## clean TiN (100) facet, tricarbonyl(cycloheptatriene)molybdenum adsorbed on a full inhibitor layer of aniline (bound by aniline → C6H6N* + ½ H2; 4.5 per nm²), 1.78 nm² of surface per supercell
r2SCAN+rVV10 results
remark: not checked against measurements
molecular adsorption energy (negative if bound): -0.52 eV

## bare W(110) slab, tetrakis(dimethylamido)hafnium adsorbed on a full inhibitor layer of benzenethiol (bound by PhSH → C6H5S* + ½ H2; 2.0 per nm²), 1.48 nm² of surface per supercell
optB88-vdW//r2SCAN+rVV10 results
remark: not checked against measurements
molecular adsorption energy (negative if bound): -0.99 eV

## OH-terminated amorphous HfO2 (6.7 OH nm⁻²), tricarbonyl(cycloheptatriene)molybdenum adsorbed, 1.19 nm² of surface per supercell
rev-vdW-DF2//r2SCAN+rVV10 results
remark: not checked against measurements; one patch of a glass that a learned potential made
molecular adsorption energy (negative if bound): -0.99 eV

## alpha-cristobalite SiO2(101) with 4.9 surface Si-H sites/nm², bis(cyclopentadienyl)ruthenium adsorbed, 1.63 nm² of surface per supercell
ωB97M-V//r2SCAN+rVV10 results
remark: not checked against measurements
molecular adsorption energy (negative if bound): -0.56 eV

## bare Cu(111), TiI4 adsorbed on a full inhibitor layer of aniline (bound by aniline → C6H6N* + ½ H2; 5.4 per nm²), less one molecule per cell,, 1.48 nm² cell
optB88-vdW//r2SCAN+rVV10 results
remark: not checked against measurements
molecular adsorption energy (negative if bound): -0.64 eV

## bare Ru(0001), bis(cyclopentadienyl)dimethylhafnium adsorbed on a full inhibitor layer of trimethoxy(propyl)silane (bound by Si(nPr)(OMe)3 → SiC6H15O3* + ½ H2; 1.9 per nm²), less one molecule per cell,, 1.57 nm² cell
optB88-vdW//r2SCAN+rVV10 results
remark: not checked against measurements
molecular adsorption energy (negative if bound): -1.38 eV

## (110) face of molybdenum with a half monolayer of atomic oxygen adsorbed in threefold hollow positions (2×1 periodicity), bis(ethylcyclopentadienyl)ruthenium adsorbed, 1.12 nm² of surface per supercell
r2SCAN+rVV10 results
remark: not checked against measurements
molecular adsorption energy (negative if bound): -1.14 eV

## OH-terminated amorphous Al2O3 (7.2 OH nm⁻²), (cyclopentadienyl)indium adsorbed on a full inhibitor layer of aniline (bound by aniline + OH* → C6H6N* + H2O; 4.5 per nm²), 1.11 nm² of surface per supercell
r2SCAN+rVV10 results
remark: not checked against measurements; one patch of a glass that a learned potential made; the slab has a lower form
molecular adsorption energy (negative if bound): -0.35 eV